First-principles data

formula; space group; method; result
Cs3Rb2KF6; C2/m; r²SCAN; "electron mass (at 2° from the normal to the ab plane) 0.48 m_e; electron mass (across that direction) 0.44 m_e"
SrP3; C2/m, No. 12; r²SCAN; "mean Bader basin volume (Sr) 19.0 Å³; mean Bader basin volume (P) 23.4 Å³"
Cm2Sb; I4/mmm, No. 139; r2SCAN+rVV10; "resistivity times mean free path along worst axis 37.2 ×10⁻¹⁶ Ω m²; spin polarisation of current 61 %"
NaBaAgSnSe4; I-4; r2SCAN+rVV10; volume 28.5 Å³/atom